DFT results

Q: What does PET-OMat-S (machine-learned potential) give for monoclinic ordered Si0.75Ge0.25O2 in C2, no. 5?
A: The energy relative to the composition-weighted average of SiO2 and GeO2 in their P41212 forms is 7.297 meV/atom.